First-principles data

4H-SiC, nearest-neighbor Al<sub>Si</sub>–Ge<sub>Si</sub> pair, 4H polytype, charge 0, spin 1/2, on the hexagonal site of Si and the hexagonal site of Si, about C1 symmetry, nucleus: C with 2 Si at 1.84 to 1.85 Å, 1 Ge at 1.95 Å and 1 Al at 1.99 Å, 3.17 Å from the atom with the most spin; DD-PBE0 on HSE06 geometries (remark: probably depends on the cell's size); isotropic ¹³C hyperfine coupling constant: 11.5 MHz; ¹³C anisotropic hyperfine parameter b (A∥ = a + 2b): 14.1 MHz; spin density integrated over the atom's Voronoi cell: 0.136 electrons
C in Fd-3m, Al on C's site next to Sn on C's site, charge 0, spin 1/2, about Cs symmetry, nucleus: C with 4 C at 1.48 to 1.59 Å, 2.3 Å from the atom with the most spin, mean of 2 alike; PBEsol on HSE06 geometries; isotropic ¹³C hyperfine coupling constant: 32.0 MHz; ¹³C anisotropic hyperfine parameter b (A∥ = a + 2b): 1.70 MHz; spin density integrated over the atom's Voronoi cell: 0.020 electrons